DFT results

At the r2SCAN+rVV10 level, a shorted capacitor of wurtzite Al0.67Sc0.33N (0001) between Pt(111) electrodes (8 cation planes thick, ordered alloy with zigzag chains of the rarer cation, fcc Pt strained to fit the film, abrupt single-domain model, with 1/3 N removed for each outermost cation at its top interface, polarized toward the top interface) (remark: not checked against measurements) shows a P<sub>z</sub>(film center)/P<sub>z</sub>(bulk) of 91 %.
According to HSE06 on r2SCAN geometries, a Ga atom (bonded to 4 O; 3.74 Å from the defect) at an O vacancy (charge +2; the missing O was bonded to 4 In; nearest metals In at 2.0 Å, In at 2.2 Å, In at 2.5 Å, Ga at 3.2 Å and In at 3.5 Å) in a-In-Ga-O (cation ratio In:Ga = 1:2) (remark: such values missed their lab check; a learned potential made the glass; includes a lasting rearrangement of the glass) has a ⁷¹Ga C_Q of 17.7 MHz.
According to BEEF-vdW on rescaled rev-vdW-DF2 geometries, Ta in place of one Si atom 4.2 Å below the Si-terminated TaSi2(10-12) surface (remark: the same calculation in rev-vdW-DF2 missed its lab check on pure metals) has a substitution energy E<sub>sub</sub> (Ta on the Si site, elemental solid reference states) of 1.84 eV.
According to HSE06 + Boltzmann transport with a constant mean free path, LaPdTl (P-62m) (r2SCAN-relaxed structure) (remark: the same calculation in r2SCAN missed its lab check; so anisotropic that a polycrystal's value can lie far from the mean) has a 1/(e·abs(mean R<sub>H</sub>)) at 295 K of 1.33 ×10²² cm⁻³ and a Hall mobility at 295 K divided by the mean free path in nm of 2.46 cm² V⁻¹ s⁻¹.
At the r2SCAN on PBEsol geometries level, randomly placed Si atoms on Ta sites in Ta (Im-3m) (concentration of 6.0 per 100 host sites) shows an approximate Ta share of the projected DOS at the Fermi level of 100 % and an approximate Si share of the projected DOS at the Fermi level of 0.0 %.
At the r2SCAN ΔSCF level, an O atom (neighbours Ga at 1.84 Å (which has 4 O), Zn at 1.89 Å (4 O), Zn at 1.89 Å (4 O); 2.3 Å from the defect) at an O vacancy holding one H (charge -1; as H on metal; the missing O was bonded to 1 In, 1 Ga and 2 Zn; nearest metals Ga at 1.7 Å, Zn at 2.0 Å, Zn at 2.4 Å, In at 3.1 Å and Ga at 3.2 Å) in am-InGaZnO<sub>4</sub> (remark: not checked against measurements; a learned potential made the glass; it may ionize in a larger cell; metals trap two of the electrons, and in HSE06 such forms are almost never as stable as charge +1; without the cell's charged background, about 0.2 eV higher per unit of positive charge) shows an O 1s core-level binding energy shift relative to the O average in the defect-free film of -0.96 eV.
At the PBE0-D3(BJ)//ωB97X-D3(BJ) level, the gas-phase dissociative electron attachment e⁻ + RhCp(PMe3) → Rh(PMe3)⁻ + Cp (remark: not checked against measurements; a ground state's spin is unsure) shows an E<sub>th</sub> (thermochemical, 0 K) of 2.72 eV.
According to HISS, a Ga DB backed by three N atoms near the interface of SiO<sub>2</sub> with the polar faces of GaN (0.7 Å into the GaN from interface 1, the Ga face, (0001), of GaN against SiO2, total charge 0, reaction: among the atoms of Ga• + HF, a step that breaks N-Ga, Ga-F and O-H and forms Ga-H, Ga-F and Ga-O) (remark: one path at one site in one model; a more direct path may be much lower; more than one step, with one saddle converged; not checked against measurements) has an energy at the top of the minimum-energy path relative to the unreacted neutral dangling bond and isolated HF of 0.67 eV.
According to ωB97X-D3(BJ), the gas-phase abstraction Ni(acac)2 + CH3 → Ni(CH3C(O)CHC(CH2)O)(acac) + CH4 (acac: acetylacetonate) (remark: a ground state's spin is unsure) has an internuclear separation of the reacting C–H bond in the first reactant of 1.10 Å, a Mayer bond order in reactant 1 of the C–H bond involved in the reaction of 0.96, a Hirshfeld partial charge on the Ni atom of the first reactant of 0.42 e and a Hirshfeld charge of the reaction-site C atom in the first reactant of -0.12 e.
According to r2SCAN+rVV10 on rev-vdW-DF2 geometries, an ordered monolayer of the carboxylic acid C3H6O2 (R-COOH → RCOO* + ½ H2, R = ethyl) on bare Cu(111) (3.64 molecules per nm², 1 per cell) (remark: not checked against measurements) has a SAM formation energy per molecule vs the unfunctionalized surface and gas-phase precursor (negative if exothermic) of -0.91 eV and a work function of the unfunctionalized surface of 4.95 eV.
According to r2SCAN+rVV10, a freestanding anatase-phase (I41/amd) TiO<sub>2</sub> nanosheet with (110) faces and 6 cation layers (clean surface) (remark: not checked against measurements) has a γ<sub>surf</sub> (mean of both faces) of 1.46 J/m^2 and an absolute electrostatic potential energy difference between the vacuum regions on either side of the slab of 0.00 eV.
At the r2SCAN + defect scattering theory level, the point defect Mg<sub>Ni</sub> in NiSi (Pnma) (remark: not checked against measurements) shows an average residual resistivity per at.% over crystal directions, dilute limit of 14.7 μΩ cm per at.%, a specific residual resistivity along the a axis (dilute limit) of 11.0 μΩ cm per at.%, a dρ_0,b/dc (c → 0) of 14.9 μΩ cm per at.% and a Δρ<sub>0</sub>,c per at.% in the dilute limit of 18.2 μΩ cm per at.%.
At the DFT (PBEsol) level, vacancy-compensated Pb-doped Hf<sub>0.5</sub>Zr<sub>0.5</sub>O<sub>2</sub> in the antipolar Pbca structure, 3.12% Pb on cation sites, 1.56% V_O on O sites (fully relaxed Zr<sub>16</sub>Hf<sub>15</sub>PbO<sub>63</sub> supercell, one special quasi-random structure) (remark: not checked against measurements) shows an energy relative to the polar orthorhombic Pca2_1 phase of -10.4 meV per formula unit.
At the ωB97M-V//r2SCAN+rVV10 with a CCSD(T) cluster correction level, the reaction O-SiH2(NHtBu)* + H2O → O-SiH2(OH)* + tBuNH2 (co-reactant's ligand exchange; following O-H* + SiH2(NHtBu)2 → O-SiH2(NHtBu)* + tBuNH2; the grafted Si is bonded to one O of the surface) on hydroxylated α-cristobalite SiO<sub>2</sub>(101) with 4.9 single silanols per nm² (1.63 nm² surface cell) (remark: not checked against measurements) shows a pre-reaction adsorption energy, negative when bound of -0.69 eV, an E(separated products) − E(separated reactants) of -0.32 eV, a ΔE<sub>rxn</sub> from the separated reactants to the adsorbed products, prior to desorption of -1.11 eV and a desorption energy of the volatile product of 0.79 eV.
At the r2SCAN+rVV10 level, initially bare Si0.5Ge0.5(100), with buckled dimers (p(2×2)), after adsorbing 4.9 HF per nm² (1.23 nm² surface cell) (remark: a rebuilt layer, which a real surface needn't reach; one random arrangement of the alloy; this method missed its lab check on level shifts) shows an E<sub>HOMO</sub> of the slab's top half (vs. vacuum level) of -5.82 eV and a CBM of the slab's upper half vs. vacuum of -4.25 eV.
At the r2SCAN ΔSCF level, an added Al atom (bonded to 1 O at 1.76 Å and 3 N at 1.83 to 2.00 Å; 0.3 Å outside the electrode's outer plane) at Al on Ta's site (0.3 Å outside the electrode's outer plane) in a stack of amorphous Al<sub>2</sub>O<sub>3</sub> sandwiched between TaN(001) electrodes with 4.8 additional O atoms/nm² (remark: atoms' shifts narrowly missed their lab check; one small model of the interface; the stack has a lower, rebuilt form; the oxide's binding energies are probably too high) shows an Al 2p BE (vs. E<sub>F</sub>, calibrated to one measured line) of 74.37 eV.
At the B3LYP-D4/C-PCM with no outer waters level, the [Ce(NH<sub>3</sub>)(H<sub>2</sub>O)<sub>8</sub>]³⁺ complex in water (tricapped trigonal prismatic, doublet) shows a Ce-NH3 coordination bond length of 2.654 Å, a min. Ce–water bond length of 2.579 Å and a longest Ce–O(H2O) bond of 2.637 Å.
At the rev-vdW-DF2//r2SCAN+rVV10 level, the etch step F2(g) → F (near the surface, with no covalent bond to it) + F (on 1 B) (F2 breaking its F-F bond) on monolayer h-BN (1.35 nm² surface cell) (remark: not checked against measurements; a spin crossing wasn't calculated; a structure isn't fully relaxed) shows a back-reaction barrier of 0.20 eV.
According to ωB97X-D3(BJ), gaseous CoClBr⁻ (triplet, anion of: bromochlorocobalt) has a Co-Cl internuclear distance of 2.179 Å, a Co-Br internuclear distance of 2.315 Å and a θ_Br-Co-Cl of 180 °.
At the HSE06 (partly with r2SCAN force constants) + T-matrix and Boltzmann transport level, the point defect Ge<sub>B</sub> in zinc-blende BAs (q = +1, defect density 1×10²⁰ cm⁻³, RTA at 300 K, without phonon-carrier scattering) (remark: the same calculation in r2SCAN missed its lab check on dopants that give free carriers; from a small supercell, whose images affect the defect strongly) shows a 50% accumulation frequency of the lattice thermal conductivity of 4.8 THz and a phonon MFP at 50% thermal conductivity accumulation of 260 nm.
According to r2SCAN ΔSCF on HSE06 geometries, a Ge atom (bonded to 1 O at 1.78 Å and 3 Ge at 2.42 to 2.50 Å; 0.9 Å into the Ge from the interface) in a stack of SiO<sub>2</sub>/Ge(001) (remark: atoms' shifts narrowly missed their lab check; one small model of the interface) has a Ge 2p binding energy shift relative to the average inside the Ge layer of 0.39 eV.
At the HSE06 hybrid DFT level, interstitial H near the interface of Al2O3 on Al0.25Ga0.75N(0001) (2.4 Å into the amorphous Al2O3 from interface 1, the Ga face, (0001), of Al0.25Ga0.75N against Al2O3, bonded to 1 O at charge +1, bonded to 3 Al at charge -1) (remark: one site in one model) shows a net spin polarization N↑ − N↓ in charge state 0 of 1 μ_B, an atomic charge of H in the intrinsic atomic orbital basis, charge state 0 of 0.07 e and a largest Hirshfeld atomic magnetic moment, on H, in charge state 0 of 0.39 μ_B.
According to r2SCAN meta-GGA, interstitial H in amorphous In-Ga-Zn oxide (In:Ga:Zn = 1:3:6) (154-atom sample no. 6) (remark: a learned potential made the glass; not checked against measurements; the RPA puts such levels lower in energy) has an E<sub>c</sub> − E(+1/-1) between the ground-state sites of the two charge states (q = -1: hydride only) of -0.77 eV and an E<sub>c</sub> − E(+1/-1), lowest-energy site for each charge state of -0.51 eV.
According to r2SCAN-D4//ωB97X-D3(BJ), dissociative electron attachment to gas-phase C<sub>4</sub>F<sub>10</sub> yielding CF<sub>3</sub>CFCF<sub>2</sub>CF<sub>3</sub>⁻ + F (parent molecule: decafluorobutane) (remark: not checked against measurements) has an E<sub>th</sub> (thermochemical, 0 K) of 2.28 eV.
At the r2SCAN meta-GGA level, interstitial W in amorphous W<sub>50</sub>Si<sub>20</sub>N<sub>30</sub> (starting positions at the largest voids, after relaxation, mean over sites) (remark: a learned potential made the glass) shows a Bader effective charge of W at its stable site, positive for electron loss of 0.88 e, a V<sub>B</sub>(W), relaxed site of 13.9 Å3, a magnetic moment of W at rest of 0.0 μ_B and a nearest-neighbor distance of W in the relaxed structure of 2.03 Å.
According to HSE06-D3(BJ)//r2SCAN+rVV10, the etch step (*Si)2SiH2 → the surface without it + SiH2(g) (SiH2 leaving; once the site has reacted with 1 H2) on silicon (100) surface in the 2×1 reconstruction with one hydrogen atom at each end of every dimer (1.18 nm² surface cell) (remark: r2SCAN+rVV10 missed its lab check on desorption) has a reaction energy (products separated) of 4.98 eV.
At the rev-vdW-DF2 level, CH<sub>3</sub>CCH* on the Si-terminated hexagonal MoSi<sub>2</sub>(10-11) surface shows a d(C_ads–Si_surf), shortest of 1.87 Å, a d(C_ads–Mo_surf), shortest of 2.35 Å, an adsorbate C–H bond length of 1.10 Å and a maximum C-C bond length within the adsorbate of 1.51 Å.
According to LAK on r2SCAN geometries, a Zn atom (bonded to 4 O; 3.95 Å from the defect) at an O vacancy (charge +2; the missing O was bonded to 2 In and 2 Zn; nearest metals In at 2.2 Å, Zn at 2.5 Å, Zn at 2.5 Å, In at 2.7 Å and In at 3.2 Å) in a-In-Zn-O (cation ratio In:Zn = 1:3) (remark: such values missed their lab check; a learned potential made the glass; the sign means little, as η is near 1) has a ⁶⁷Zn quadrupolar coupling constant C_Q of 8.8 MHz.
At the BEEF-vdW on rev-vdW-DF2 geometries level, an ordered monolayer of the carboxylic acid C7H6O2 (R-COOH → RCOO* + ½ H2, R = phenyl) on bare Co(0001) surface (packing density 4.76 molecules/nm², 2 per supercell) (remark: not checked against measurements; uncertain by about 0.2 μB) shows a FM slab spin moment difference, coated minus uncoated of 0.0 μB per molecule.
At the HSE06 hybrid DFT level, the point defect As<sub>Cd</sub> in wurtzite CdS (P6<sub>3</sub>mc) (using elemental reference phases for the atomic chemical potentials) (remark: not checked against measurements) shows a defect formation energy with E<sub>F</sub> halfway between the VBM and CBM of 2.44 eV, an energetically most favorable charge state, Fermi level halfway between VBM and CBM of 1 e, an E<sub>form</sub> at the VBM (q = +3) of 0.67 eV, an E<sub>form</sub> at the VBM (q = +2) of 0.99 eV, an E<sub>form</sub> at the VBM (q = +1) of 1.32 eV and an E<sub>form</sub> at the VBM (q = 0) of 3.25 eV.
At the ωB97X-D3(BJ) level, gaseous YCl3(NH3)⁻ (doublet, anion of: amminetrichloroyttrium) shows a widest Cl–Y–N angle of 169 °.
At the HSE06 hybrid DFT level, interstitial hydrogen in amorphous indium gallium zinc oxide (In:Ga:Zn = 4:2:3) (avg. over sites) (remark: a learned potential made the glass; not checked against measurements; some of its traps are shallow in r2SCAN, and may ionise in a larger cell) shows a relative energy of OH beside two trapped electrons with respect to the hydride (q = -1) of -0.45 eV.